DFT results

addition MoOCl₃(g) + N₂H₄(g) → Mo(NH₂NH)(OH)Cl₃(g) by ωB97X-D3(BJ) → Hirshfeld charge of Mo in the first reactant 0.76 e, length of the reacting H–N bond in the second reactant 1.02 Å, Mayer bond index for the H-N bond that reacts in the second reactant 0.99
gas-phase reaction MoO2Br2 + Si(NH2)(OSiH3)3 → MoO(OSi(OSiH3)3)(NH2)Br2, second reactant: a molecular model of an amino group on oxide; surface modeled: silicon oxynitride by ωB97X-D3(BJ) → Hirshfeld charge of Mo in the first reactant 0.83 e, length of the reacting Si–N bond in the second reactant 1.70 Å, Mayer bond index for the Si-N bond that reacts in the second reactant 1.31, second reactant's Hirshfeld charge on the reaction-site silicon atom 0.58 e